First-principles data

Task: estimate the HISS result for monoclinic Ca$_{4}$Se$_{2}$BrCl$_{3}$ in Cm.
Answer: calculated minimum direct band gap 4.820 eV

Task: estimate the hybrid DFT (HSE06) result for CuIn2AsSe2 in I-4m2 (-1.5% biaxial strain in the (001) plane).
Answer: calculated minimum direct band gap 0.569 eV, strain-induced change in total energy 2.760 meV/atom and mean in-plane normal stress in the tension-positive convention -1.143 GPa

Q: What does revPBE0 give for monoclinic ZnHg$_{2}$Cd$_{2}$Se$_{5}$ in Cm (in the unit cell of Cd$_{2}$Hg$_{2}$ZnS$_{5}$)?
A: The calculated minimum direct band gap is 1.800 eV.

Task: estimate the hybrid DFT (HSE06) result for trigonal ordered Sn$_{0.25}$Si$_{0.75}$ in P3m1.
Answer: calculated minimum direct band gap 0.696 eV